Hg2CdZnS4 [I-42m], (110) surface plane, S-terminated, with 2 Hg beneath, from the bulk band edges; r2SCAN; electron affinity 5.39 eV
beta-indium sulfide, In vacancy defect, site 8e at 0 0.25 0.2; r2SCAN with HSE06 band edges; trap level Et − Ev (3+/1+) 0.81 eV; trap depth Ec − Et (3+/1+) 1.06 eV; trap level Et − Ev (1+/3-) 1.15 eV; trap depth Ec − Et (1+/3-) 0.71 eV
Ca2HfSnN4 [P2/m], (31-1) surface plane, terminated by N (out of Ca2HfSnN4), with Ca2HfSnN3 (out of Ca2HfSnN4) and Ca2HfSnN4 beneath, from the bulk band edges; HSE06; IP 4.35 eV
C24H28Nd2O26 [P-1], (110) surface plane, terminated by O (out of 4 O), with 3 H (out of CH4O), CHO (out of CH4O), 3 O (out of 4 O) and H beneath; r2SCAN+rVV10 (remark: 4f levels left out); calculated surface gap 1.90 eV
Sc3ZrCu4 [P4/mmm], (100) surface plane, terminated by 4 Cu, with Sc3Zr beneath; r2SCAN; WF 4.28 eV
Ta2CN [P4/mmm]; r2SCAN; Ta–C nearest-neighbor distance 2.21 angstrom; Ta–N nearest-neighbor distance 2.21 angstrom
lapieite (CuNiSbS3), Ni antisite on the Sb site; r2SCAN with HSE06 band edges (remark: further charges may be stable); emission bandwidth at 300 K for electron capture by a center of charge 0 0.27 eV
LaBi3Mn4O12 [Pm]; r2SCAN; calculated band gap of the insulating spin channel 2.87 eV
molybdenum trioxide-II [P2_1/m], Sb substitutional on Mo; HSE06; PL FWHM (300 K, hole capture, initial charge -1) 0.69 eV
Zr8Co2N [C2/m], (001) surface, ending in Zr over Zr and Co; r2SCAN; WF 3.04 eV
In2AsP [I-42d], Sn on In's site, in the growth that favours it most; r2SCAN+rVV10 with HSE06 band edges; formation energy with the Fermi level at midgap -0.14 eV
TiIr [P4/mmm], (101) surface plane, TiIr-terminated, with TiIr beneath; r2SCAN; WF 4.35 eV
γ-yttrium disilicate [P2_1/c], P substitutional on Si, in the growth that favours it most; r2SCAN with HSE06 band edges; formation energy with the Fermi level at midgap 0.23 eV
In2SiS3 [P-1], (01-1) surface plane, In-terminated, with InS beneath; r2SCAN+rVV10; specific surface energy 0.20 J/m²
SrNi2P2 [I4/mmm], dilute limit of Hf doping; r2SCAN (remark: it replaces Ni; with a chemical potential of -0.71 eV for the replaced atom); solution energy E_sol (elemental solute reference) -1.04 eV
Sr2MnReO6 [P21/c]; r2SCAN; ΔEf -2.50 eV per atom